Simulation summary

| compound | case | functional | remark | result |
|---|---|---|---|---|
| thorium diffusion along the CSL heterointerface of Ir(111) and N-terminated TaN(0001) in the WC structure | periodic interface cell with 16:13 surface cells, 13.9° between the lattices, TaN strain 2.7% × 2.7% | DFT (r2SCAN) | this method missed its lab check; an idealized interface; may depend on the cell's width | migration energy of the Th–vacancy pair on Ir sites along [-101] 5.12 eV; migration energy of the Th–vacancy pair on Ir sites along [1-21] 5.12 eV; activation energy for migration of the Th interstitial or interstitialcy along [-101] 2.95 eV |
| Th migration along the coincidence-lattice interface of Ir(111) with Si-terminated 3C-SiC(111) | periodic interface cell with 4:3 surface cells, 30° between the lattices, SiC strain 1.9% × 1.9% | DFT-PBEsol | the same calculation in r2SCAN missed its lab check; an idealized interface | migration energy of the Th–vacancy pair on Ir sites along [-101] 3.57 eV; migration energy of the Th–vacancy pair on Ir sites along [1-21] 3.57 eV |
| Th hopping along the Ir/TiN coincidence interface (Ir(111) ∥ TiN(111), Ti-terminated) | periodic interface cell with 16:13 surface cells, 13.9° between the lattices, TiN strain 0.8% × 0.8% | DFT (r2SCAN) | this method missed its lab check; an idealized interface | migration energy of the Th–vacancy pair on Ir sites along [-101] 2.66 eV; migration energy of the Th–vacancy pair on Ir sites along [1-21] 2.66 eV |